DFT results

When Y on Al's site next to a vacancy of Al in wurtzite AlN (P63mc) (charge 0, spin 3/2, about Cs symmetry, nucleus: Al with 4 N at 1.87 to 1.89 Å, 1.87 Å from the atom with the most spin, mean of 2 alike) is calculated with DD-PBE0 on HSE06 geometries, the ²⁷Al quadrupolar coupling constant is -3.31 MHz and the local spin population from Voronoi analysis is 0.000 electrons.